{"compound": "TaNbVW", "space_group": "F-43m", "method": "HSE", "remark": "doubtful: it includes the strain energy of another functional's geometry", "E_form [eV atom⁻¹]": 0.0}